Simulation summary

1. Y4SiSe3 (space group I4/mmm), (100) surface, 11.4 Å film: DFT-HSE06 calculated energy band gap 0.00 eV
2. CsPdO6I (space group P312), (11-20) surface, 7.7 Å film: r2SCAN+D3(BJ)-ATM ionisation energy 6.18 eV
3. trigonal LiNbO3, Te at the Nb position (Te_{Nb}), 12.5% Te substitution: DFT-HSE06 (remark: doubtful: the run may have ended in a false, metastable or unconverged electronic or spin state) calculated largest spacing between adjacent energy levels near the Fermi level 2.934 eV, calculated ε(lowest unoccupied) − ε(highest occupied) 0.000 eV, total spin moment ms of the cell 0.000 Bohr magnetons, highest spin moment of any atom 0.000 Bohr magnetons; vs experimental value: undoped LiNbO3 (R3c): optical gap 3.68 eV (direct, stoichiometric composition)
4. Be2Si2AsP3 (space group Pm, no. 6): rSCAN V/N 17.2 Å³/atom